- Ga5PAs2Sb2 (R3m): HISS calculated band gap 0.51 eV
- In2Al3GaP6 (P1): PBEsol calculated band gap 1.51 eV